{"compound": "H loss from adsorbed Si3H8 to give SiH3SiH2SiH2* and H* on the Ni/Si termination of NiSi(111) after preadsorption of 2.6 PF3/nm²", "system": "slab area 1.16 × 10⁻¹⁴ cm² per cell", "method": "optB88-vdW//rev-vdW-DF2", "remark": "the same calculation in rev-vdW-DF2 missed its lab check on clean surfaces' barriers; any barrier to entering the layer is left out", "E_TS relative to the gas-phase reactant [eV]": -0.28}
{"compound": "reaction Si3H8* → SiH3SiH2* + SiH3* on Si-terminated PtSi(011) (axes b < a < c) precovered with 4.4 PF3 per nm²", "system": "slab area 1.58 × 10⁻¹⁴ cm² per cell", "method": "rev-vdW-DF2", "remark": "this method missed its lab check on clean surfaces' barriers; the layer has a lower arrangement that the search missed; the layer rearranges into a lower form than its reference; the search may have missed a lower arrangement of the layer; only an estimate, as no saddle converged", "E_TS relative to the gas-phase reactant [eV]": -0.67, "coverage-induced shift of the transition-state energy from its clean-surface value, both relative to the gas phase [eV]": -0.78}
{"compound": "reaction Ir(cod)(Cp)* → Ir(cyclo[CCHCHCHCH])(cod)* + H* on Ir(211) precovered with 7.7 NH per nm²", "system": "1.82 nm² cell, cod: 1,5-cyclooctadiene", "method": "rev-vdW-DF2", "remark": "this method missed its lab check on clean surfaces' barriers; any barrier to entering the layer is left out", "E_TS relative to the gas-phase reactant [eV]": -0.19}
{"compound": "(CH3)3CNH2(ads) → CH3C(CH2)(CH3)NH2(ads) + H(ads) on Ru(0001) with 1.3 nm⁻² of preadsorbed 2,4-dimethylpentadienyl", "system": "1.59 nm² cell, dmpd: 2,4-dimethylpentadienyl", "method": "optB88-vdW//rev-vdW-DF2", "remark": "the same calculation in rev-vdW-DF2 missed its lab check on clean surfaces' barriers; any barrier to entering the layer is left out", "E_TS relative to the gas-phase reactant [eV]": -0.53}
{"compound": "reaction Co(tmeda)Cl2* → Co(CH3N(CH3)CH2CHN(CH3)CH3)Cl2* + H* on Si-terminated CoSi2(111) precovered with 6.1 I per nm²", "system": "1.49 nm² cell, tmeda: tetramethylethylenediamine", "method": "RPBE//rev-vdW-DF2", "remark": "the barrier may be too high, as the path starts above the reactants' lowest state; the layer rearranges into a higher form than its reference, and a lower one may exist; the search may have missed a lower arrangement of the layer", "E_TS relative to the gas-phase reactant [eV]": 4.54}
{"compound": "elementary step MoO2Br2* → MoO2Br* + Br* on the Si termination of Mo3Si(110) at 5.9 nm⁻² I precoverage", "system": "slab area 1.35 × 10⁻¹⁴ cm² per cell", "method": "rev-vdW-DF2", "remark": "this method missed its lab check on clean surfaces' barriers; the barrier may be far too high, as the path may not begin at the reactant's lowest pose; the layer rearranges into a higher form than its reference, and a lower one may exist; only an estimate, as no saddle converged", "E_TS relative to the gas-phase reactant [eV]": -0.33, "coverage-induced shift of the transition-state energy from its clean-surface value, both relative to the gas phase [eV]": 2.55}
{"compound": "N2H4* → NH2NH* + H* on Mo(321) precovered with 3.6 N(CH3)2/nm²", "system": "slab area 1.11 × 10⁻¹⁴ cm² per cell", "method": "rev-vdW-DF2", "remark": "this method missed its lab check on clean surfaces' barriers; any barrier to entering the layer is left out", "E_TS relative to the gas-phase reactant [eV]": -0.71}
{"compound": "elementary step MoCl5* → MoCl4* + Cl* on Si-terminated MoSi2(112) (tetragonal phase) at an initial Cl* coverage of 4.8 nm⁻²", "system": "slab area 1.24 × 10⁻¹⁴ cm² per cell", "method": "rev-vdW-DF2", "remark": "this method missed its lab check on clean surfaces' barriers; the surface itself rearranges; the layer rearranges into a higher form than its reference, and a lower one may exist", "E_TS relative to the gas-phase reactant [eV]": -0.74, "coverage-induced shift of the transition-state energy from its clean-surface value, both relative to the gas phase [eV]": 2.66}